cubic BaSrNi₂O₆ (Fm-3m) / TM (remark: doubtful) / mean atomic volume 11 Å³/atom
orthorhombic InGa₃As₄ (Pmm2), +1% biaxial strain parallel to (010) / GFN1-xTB (tight binding) / mean atomic volume 25 Å³/atom
monoclinic In₂TeS₄ (C2/m), -2.25% biaxial strain parallel to (001) / MACE-MPA-0+D3(BJ) (machine-learned potential) / mean atomic volume 25 Å³/atom
orthorhombic TiTaW₆ (Amm2) / r²SCAN+SOC / mean atomic volume 16 Å³/atom
Li2PbSnS2Se2 (C2) / SevenNet-0 (machine-learned potential) / mean atomic volume 25 Å³/atom
tetragonal PdPtB₂ (I-4m2), at 4.5 gigapascals / r2SCAN meta-GGA / mean atomic volume 13 Å³/atom
rhombohedral Sc₂SbSe (R-3m) / GGA-PBEsol / mean atomic volume 22 Å³/atom
hexagonal CaY₃ (P-6m2) / r2SCAN meta-GGA / mean atomic volume 35 Å³/atom
rhombohedral Cd₃ZnSeTe₃ (R3m) / GGA-PBEsol / mean atomic volume 31 Å³/atom
tetragonal Ga₄GeO₄ (I-4) / GGA-PBEsol / mean atomic volume 16 Å³/atom
orthorhombic Li₃Cl₂At (Imm2) / PET-MAD-S 1.6 (machine-learned potential) / mean atomic volume 25 Å³/atom
monoclinic In₄N₂PAs (Cm) / optPBE-vdW / mean atomic volume 22 Å³/atom